First-principles data

ZnPbI$_{4}$ (P3m1) (+2.4% biaxial strain in (0001), no Poisson relaxation) was studied in PBE+D3(BJ), where its hole effective mass (harmonic mean over directions) equals 0.815 m₀, its E$_{strained}$ − E$_{unstrained}$ equals 5.938 meV per atom and its average in-plane stress (tensile positive) equals 1.072 GPa.

Within PBEsol, ScLaBr$_{4}$Cl$_{2}$ (Pm) (remark: doubtful: it relaxed to a cell whose proportions differ from the given one's by over 8%) is found to have a hole effective mass (harmonic mean over directions) of 1.629 m₀.

Within GFN1-xTB (tight binding), SnSi$_{4}$Ge$_{5}$ (I-4m2) (remark: doubtful: the gap is so narrow that the bands may be inverted) is found to have a hole effective mass (harmonic mean over directions) of 0.145 m₀.

silicon tetrabromide (P2$_{1}$/c) (at 1.5 GPa) was studied in r2SCAN (remark: doubtful), where its hole effective mass (harmonic mean over directions) equals 2.429 m₀.

Al$_{2}$GaPAs$_{2}$ (Cm) ((001) biaxial strain, ε = -1.5%) was studied in PBEsol, where its hole effective mass (harmonic mean over directions) equals 0.227 m₀, its E$_{strained}$ − E$_{unstrained}$ equals 4.458 meV per atom and its average in-plane stress (tensile positive) equals -2.118 GPa.

Within r2SCAN, TlMnF3 (Pm-3m) (+0.75% uniaxial strain along [001]) (remark: doubtful) is found to have a hole effective mass (harmonic mean over directions) of 3.707 m₀.

PtZrSe$_{4}$ (P2/m) was studied in optB88-vdW (remark: doubtful: the gap is so narrow that the bands may be inverted), where its hole effective mass (harmonic mean over directions) equals 0.334 m₀.

Within PBE, scandium aluminate (R3c) is found to have a hole effective mass (harmonic mean over directions) of 1.103 m₀.

AlGa$_{2}$PAs$_{2}$ (Cm) ((001) biaxial strain, ε = -1%) was studied in PBEsol, where its hole effective mass (harmonic mean over directions) equals 0.181 m₀, its E$_{strained}$ − E$_{unstrained}$ equals 2.048 meV per atom and its average in-plane stress (tensile positive) equals -1.432 GPa.

Within PW91, ZnCd$_{4}$MgS$_{6}$ (P3m1) is found to have a hole effective mass (harmonic mean over directions) of 0.463 m₀.

Within TASK, ScBN$_{2}$ (P3m1) (at 5 GPa) is found to have a hole effective mass (harmonic mean over directions) of 0.744 m₀.

Within revPBE, KTlAl2F8 (Cmmm) (-1% biaxial strain in the (001) plane) (remark: doubtful) is found to have a hole effective mass (harmonic mean over directions) of 1.528 m₀.

HgZn$_{5}$S$_{3}$Te$_{3}$ (P3m1) was studied in r2SCAN, where its hole effective mass (harmonic mean over directions) equals 0.276 m₀.

Within PBE+D3(BJ), MgPbO2 (P4mm) (remark: doubtful) is found to have a hole effective mass (harmonic mean over directions) of 1.082 m₀.

Within r2SCAN, CsCu2Br3 (Cmcm) (+0.5% uniaxial strain along [010]) is found to have a hole effective mass (harmonic mean over directions) of 2.079 m₀, an E$_{strained}$ − E$_{unstrained}$ of -0.005 meV per atom and a uniaxial stress σ (positive in tension) of 0.055 GPa.

Within revPBE+D3(BJ), Al$_{3}$Ga$_{2}$As$_{5}$ (I-4m2) ((001) biaxial strain, ε = +1.6%) is found to have a hole effective mass (harmonic mean over directions) of 0.196 m₀, an E$_{strained}$ − E$_{unstrained}$ of 3.934 meV per atom and an average in-plane stress (tensile positive) of 1.728 GPa.